DFT results

Calculations on an O atom (in C3H10NOSn; bonded to H and Sn, and to Zn of the surface) of the adsorbed product of the step O-SnMe(NMe2)2* + H2O → O-SnMe(NMe2)(OH)* + HNMe2 (earlier: SnMe(NMe2)3 binds at O-H and loses NMe2 as HNMe2) on hydroxylated wurtzite ZnO(0001), with 5.6 bridging OH per nm² (coverage 0.92 per nm²) with PBEsol ΔSCF on r2SCAN+rVV10 geometries (remark: not checked against measurements; the slab has an unscreened polarization field; the product may have lower forms) yield an O 1s core-level shift with respect to O bound to 2 H atoms in gaseous H<sub>2</sub>O of -5.23 eV.
With harmonic transition-state theory on optB88-vdW//rev-vdW-DF2, we obtain for the reaction NH3* → NH2* + H* on Rh(111) precovered with 3.0 PF3 per nm² (1.01 nm² cell) (remark: the same calculation in rev-vdW-DF2 missed its lab check on clean surfaces' barriers; any barrier to entering the layer is left out) a log10 of the reactive uptake coefficient at 300 °C, excluding site blocking by the layer of -4.2.
With r²SCAN, we obtain for an In atom (bonded to 5 O; 2.76 Å from the defect) at interstitial H (charge -1; as a hydroxyl; nearest metals In at 2.4 Å, Ga at 2.5 Å, Ga at 2.7 Å, In at 2.8 Å and In at 2.8 Å) in non-crystalline In–Ga–Zn oxide with [In]:[Ga]:[Zn] = 1:4:1 (remark: such values missed their lab check, which had only other elements; a learned potential made the glass; metals trap two of the electrons, and in HSE06 such forms are almost never as stable as charge +1; includes a lasting rearrangement of the glass) a quadrupole coupling constant C_Q of ¹¹⁵In of -182 MHz and an EFG tensor asymmetry of 0.77.
Calculations on a free-standing [100] nanowire (d = 0.58 nm) of platinum dialuminide (PtAl<sub>2</sub>) (Fm-3m, no. 225) (9 atoms per repeat, as Al6Pt3) with RPBE on rescaled r2SCAN geometries (remark: not checked against measurements) yield an excess energy with respect to bulk at 0 K of 1.021 eV per atom and an excess energy per unit nominal surface area at 0 K of 1.34 J m⁻².
Calculations on the reaction N-H* + N-Al(NH2)2* → (N)2Al(NH2)* + NH3 (condensation; following N-H* + AlMe3 → N-AlMe2* + CH4 and then N-AlMe2* + NH3 → N-AlMe(NH2)* + CH4 and then N-AlMe(NH2)* + NH3 → N-Al(NH2)2* + CH4; the grafted Al is bonded to one N and one NH2 of the surface) on NH<sub>2</sub>/H-terminated AlN(10-10) (one NH<sub>2</sub> per surface Al, one H per surface N) (0.93 nm² cell) with HSE06-D3(BJ)//r2SCAN+rVV10 (remark: not checked against measurements) yield an E<sub>rxn</sub> to the separated products, at the best site found of 1.63 eV.
Calculations on a C atom (in CH3; bonded to 3 H, and to Si of the surface) of reacted Hf(MeCp)2Me(OMe) (split into C13H17ClHfO (with Cl from the slab, with no bond to the surface) and CH3 (on Si)) on silicon (100) surface in the 2×1 reconstruction with one chlorine atom bonded to each dimer atom (coverage 0.42 per nm²) with r2SCAN+rVV10 (remark: other products may be lower) yield a r(C-H) of 1.09 Å, an adsorbate–substrate bond distance d(C–Si) of 1.87 Å and a height z (z = 0 at the top heavy atom of the adsorbate-free surface) of -0.1 Å.
With LAK on r2SCAN geometries, we obtain for an O atom (bonded to 4 Zn at 1.94 to 2.05 Å) in amorphous indium zinc oxide with an atomic In:Zn ratio of 1:3 (defect-free, quenched sample 7) (remark: such values missed their lab check; a learned potential made the glass) a C_Q (e²qQ/h) of ¹⁷O of 2.11 MHz.
With HSE, we obtain for Ca replacing Al next to N replacing O in α-alumina (in its lowest form at each charge) (remark: the supercell may bias an open shell's anisotropy; its two charges lie on unlike sites or axes; not checked against measurements) a Fermi level above E<sub>V</sub> at which the stable charge state changes between 0 and -1, for a hydrostatic volume change of -1.5% of 2.304 eV, a Fermi level above E<sub>V</sub> at which the stable charge state changes between 0 and -1, for a hydrostatic volume change of +1.5% of 2.285 eV, a defect level E(0/-1) − E<sub>v</sub>, (001) biaxial strain of -2% of 2.429 eV, a defect level E(0/-1) − E<sub>v</sub>, (001) biaxial strain of +2% of 1.977 eV, a thermodynamic transition level (0/-1) relative to the valence band maximum, uniaxial stress along [100] giving -1% strain, energetically preferred orientation of 2.362 eV and a thermodynamic transition level (0/-1) relative to the valence band maximum, uniaxial stress along [100] giving +1% strain, energetically preferred orientation of 2.305 eV.
Calculations on R3m-phase InGaZnO<sub>4</sub> doped on the Zn site at Pb/(Pb + Zn) = 25 at.% (3.1×10²¹ Pb atoms/cm³) (crystal with Ga and Zn in separate layers, periodic array of neutral dopants, at the undoped r2SCAN lattice, site symmetry m, no spin-orbit coupling) with LAK on r2SCAN geometries (remark: not checked against measurements) yield a theoretical E<sub>g</sub> (undoped host) of 1.981 eV.
With LDA, we obtain for polar o-HfO<sub>2</sub> with 6.25% of the cations replaced by Sr and 3.12% of the O sites left vacant as compensation ((001) film at 0% biaxial strain, one quasi-random Hf30Sr2O62 cell, uniform polarization reversal through the tetragonal structure) (remark: not checked against measurements; the tetragonal structure is distorted) a ΔE<sub>sw</sub> (switching barrier) of 65.6 meV per formula unit, a ΔE(reversed − initial), same dopant site occupancy of 61.1 meV per formula unit and a spontaneous polarisation along c, taken as half the switched charge of 43.5 μC/cm2.
Calculations on F_O in amorphous Ga-Zn oxide (Ga:Zn = 1:2) (at an O site originally bonded to Ga at 1.86 Å, Ga at 1.87 Å, Zn at 2.00 Å) with HSE (remark: a learned potential made the glass; not checked against measurements; one site in one model) yield a Fermi level, counted upwards from the conduction band minimum, at which the ion takes two electrons and parts into a neutral O vacancy and a distant ion (charge +1) of 0.17 eV.
Calculations on the reaction Ir(C2H4)2(acac)* + O* → Ir(CH3C(O)CHC(CH2)O)(C2H4)2* + OH* on Ir(100) (acac: acetylacetonate) with harmonic transition-state theory on r2SCAN+rVV10//rev-vdW-DF2 (remark: the same calculation in rev-vdW-DF2 missed its lab check on barriers) yield a base-10 logarithm of the per-site forward rate constant in s⁻¹ at 200 °C and unit coverages of 6.1, a base-10 logarithm of the per-site forward rate constant in s⁻¹ at 300 °C and unit coverages of 7.0 and a base-10 logarithm of the per-site forward rate constant in s⁻¹ at 400 °C and unit coverages of 7.7.
With transition-state theory on PBEsol with r2SCAN+rVV10's prefactor, we obtain for a single Bi adatom at an A step (with a square microfacet) of Os(0001) (remark: the same calculation in r2SCAN+rVV10 missed its lab check on barriers) a terrace diffusion hop rate per path at 25 °C of 2.4e+09 s⁻¹, a terrace diffusion hop rate per path at 100 °C of 8.3e+09 s⁻¹ and a terrace diffusion hop rate per path at 250 °C of 3.5e+10 s⁻¹.
With RPBE//rev-vdW-DF2, we obtain for AlH<sub>2</sub>(acetylacetonate) adsorbed on Al-terminated NiAl(100) (acac: acetylacetonate) (remark: the same calculation in rev-vdW-DF2 missed its lab check on binding energies; a bond is so stretched that an adsorbate may be little more than its pieces) a ΔG<sub>ads</sub> (harmonic approximation, 200 °C, 10 Pa) of -0.45 eV, a ΔG<sub>ads</sub> (harmonic approximation, 300 °C, 10 Pa) of -0.13 eV and a ΔG<sub>ads</sub> (harmonic approximation, 400 °C, 10 Pa) of 0.19 eV.
With DD-PBE0 on HSE06 geometries, we obtain for Ge on Ga's site next to interstitial N in wurtzite GaN (P63mc) (charge +1, spin 1/2, about C1 symmetry, nucleus: Ga with 4 N at 1.90 to 1.93 Å, 1.9 Å from the atom with the most spin) a C<sub>Q</sub>(⁶⁹Ga) of 23.6 MHz and a Voronoi spin population of the atom of 0.011 electrons.
With r2SCAN on r2SCAN+rVV10 geometries, we obtain for one Ar atom in ZrSiO<sub>4</sub> in the amorphous state (at one cell's lowest site, centred 2.78 Å from the nearest atom of the undisturbed glass, closest contact Ar to O 2.94 Å) (remark: not checked against measurements; a learned potential made the glass) an incorporation energy E<sub>inc</sub> (free-gas reference, negative means bound) of 0.16 eV.
With RPBE + transition-state theory with a kT/h prefactor, we obtain for a Si dangling bond (backed by two Si and one O) near the interface of SiO2 on Si(001) (model 3) (0.7 Å into the Si from interface 2, total charge 0, reaction: Si• + H2O → Si-OH + H) (remark: one path at one site in one model; the bonds that change differ from those named; the released atom ends up bonded, not free; only one step of a longer route, starting from an intermediate; not checked against measurements) a log10(k<sub>rev</sub>/s⁻¹) with zero-point energy correction at 125 °C of 3.8 and a log10(k<sub>rev</sub>/s⁻¹) with zero-point energy correction at 400 °C of 7.8.
Calculations on gaseous Se(tBu)2 (name: bis(tert-butyl)selenium) with ωB97X-D3(BJ) yield a Se Hirshfeld charge of -0.01 e and a Hirshfeld charge on each tert-butyl ligand of 0.00 e.
With PBEsol on HSE06 geometries, we obtain for Ti replacing Hf next to Zr replacing Hf in ferroelectric orthorhombic hafnium oxide (charge -2, spin 1, about C1 symmetry, nucleus: O with 3 Hf at 2.11 to 2.17 Å and 1 Ti at 2.19 Å, 2.19 Å from the atom with the most spin) (remark: the electron may be partly the host's own) a Fermi contact hyperfine coupling a<sub>iso</sub> of ¹⁷O of 2.33 MHz, a ¹⁷O dipolar hyperfine coupling T (A∥ = a<sub>iso</sub> + 2T) of 0.66 MHz, a ¹⁷O nuclear quadrupole coupling e²Qq/h of -1.13 MHz and a Voronoi spin population of the atom of 0.031 electrons.
With rev-vdW-DF2 on r2SCAN+rVV10 geometries, we obtain for one C atom on free-standing monolayer h-BN with a vacancy cluster of one N and its three nearest neighbours (where it lands) (remark: bonds of the sheet break open) a total spin moment M<sub>s</sub> of 2 μ_B.
Calculations on an F atom (bonded to Ti) of intact adsorbed TiF4 on bare (0001)-oriented ruthenium surface (coverage 0.99 per nm²) with PBEsol ΔSCF on r2SCAN+rVV10 geometries (remark: not checked against measurements) yield a ΔBE(F 1s) vs. F bonded to Ti in TiF<sub>4</sub>(g) (adsorbate-free surface work function Φ added) of -3.77 eV.
Calculations on an O atom (bonded to 3 In and 1 Zn at 2.12 to 2.48 Å) in non-crystalline In–Ga–Zn oxide with [In]:[Ga]:[Zn] = 5:1:3 (defect-free, quenched sample 6) with r2SCAN with semicore states (remark: such values missed their lab check; a learned potential made the glass) yield a C_Q (e²qQ/h) of ¹⁷O of 2.95 MHz.
With r2SCAN on HSE06 geometries, we obtain for C replacing O next to Ti replacing Ga in β-gallium oxide (charge 0, spin 1/2, on the Ga site with 6 O at a mean 2.00 Å and the O site with 3 Ga at a mean 1.87 Å, about Cs symmetry, nucleus: O with 3 Ga at 1.84 to 1.96 Å, 3.02 Å from the atom with the most spin) (remark: this charge is never the stable one) a ¹⁷O nuclear quadrupole coupling e²Qq/h of 6.33 MHz and a Voronoi spin population of the atom of 0.029 electrons.
Calculations on the band of the bend of OH bonded to Si (mixed with the motion of the slab's own bonds; the lower in wavenumber of 2 such; one mode per cell) at the reacting site after the step Ru(chd)(CO)3 → Ru(chd)(CO)2* + CO (chd = 1,3-cyclohexadiene) on α-cristobalite SiO<sub>2</sub>(101) surface with 4.9 single silanol groups per nm² (1.6 nm² cell) with GGA-PBEsol (remark: such values missed their lab check in r2SCAN+rVV10; the product may have lower forms) yield a harmonic normal-mode frequency of 816 cm⁻¹.
Calculations on TiO<sub>2</sub> (anatase, 16 f.u.) with Ti partially replaced by 2 Sc and 1 W (lowest arrangement found, stress-free) with HSE06 on r2SCAN+rVV10 geometries (remark: the same calculation in r2SCAN+rVV10 missed its lab check; the rutile cell can't hold a distortion that may lower it; these methods wrongly put other TiO2 phases below rutile) yield an energy relative to rutile of -83.0 meV per formula unit.
With PBEsol on HSE06 geometries, we obtain for Zn replacing Ga next to Zn replacing Ga in gallium phosphide (GaP) (charge -1, spin 1/2, about C2v symmetry, nucleus: Ga with 4 P at 2.34 to 2.37 Å, 4.5 Å from the atom with the most spin, mean of 4 alike) (remark: probably depends on the cell's size; the isotropic part lacks core polarization) an isotropic hf interaction constant a of ⁶⁹Ga of -10.8 MHz and a dipolar hyperfine coupling T(⁶⁹Ga) (A∥ = A<sub>iso</sub> + 2T) of -0.48 MHz.
With HISS + one-dimensional multiphonon theory with HSE06 coupling, we obtain for B replacing Mg in magnesium oxide (MgO) (net spin 1 μB at charge 0 and 0 μB at charge -1) (remark: a lower electronic state was found; one vibration describes it poorly; such values missed their lab check badly, and real capture can be far faster) a direct multiphonon-emission cross section for conduction-band electron capture at 300 K, q = 0 of 2.3e-23 cm².
With r²SCAN, we obtain for niobium trialuminide (NbAl<sub>3</sub>) (I4/mmm, no. 139) (D022 structure, in tension along [101], other stresses relaxed) a lowest vibrational frequency of a small supercell strained 15% in tension (rigid translations removed, imaginary shown as negative) of -0.55 THz.
Calculations on amorphous GeSe with one added Ag atom (Fermi level at mid-gap) with DD-PBE0 on r2SCAN geometries (remark: not checked against measurements; a learned potential made the glass; no lower charge was tried) yield an energetically favoured charge state of -1 e.
With PBEsol on r2SCAN geometries, we obtain for Ca diffusion via vacancies in titanium monosilicide (TiSi) (Pnma, no. 62) (on Si's site, paired with a vacancy of Si, axes b < c < a, rich limits set by the pure elements or spontaneous vacancies, ignoring other compounds) (remark: the same calculation in r2SCAN missed its lab check; diffusion in real samples may be far faster) a Ti-rich activation energy for diffusion via equilibrium vacancies of 2.44 eV and a Si-rich activation energy for diffusion via equilibrium vacancies of 4.15 eV.
Calculations on an interstitial C atom in germanium (Ge) (at the measured lattice, charge +1, spin 1/2, about C2v symmetry, nucleus: Ge with 1 C at 1.95 Å and 3 Ge at 2.43 to 2.55 Å, 1.95 Å from the atom with the most spin, mean of 2 alike) with DD-PBE0 on HSE06 geometries (remark: the isotropic part lacks core polarization) yield an a<sub>iso</sub>(⁷³Ge) of 6.86 MHz and a uniaxial part (A∥ − A<sub>iso</sub>)/2 of the Ge-73 hyperfine tensor of 0.41 MHz.
Calculations on the reaction Al(C2H5)2(dmap)* → Al(C2H5)(dmap)* + C2H5* on Al-terminated θ-CuAl2(001) (dmap: 1-dimethylamino-2-propoxide) with r2SCAN+rVV10//rev-vdW-DF2 (remark: the same calculation in rev-vdW-DF2 missed its lab check) yield a forward barrier E<sub>a</sub>,fwd, referenced to the adsorbed reactant of 0.52 eV and an apparent activation barrier, referenced to the gas-phase reactant of -1.40 eV.